First-principles data

With r2SCAN+rVV10, we obtain for Ba4PtSb2 (#122) (remark: with spin-orbit coupling) an energy above the convex hull of competing phases of 55 meV/atom.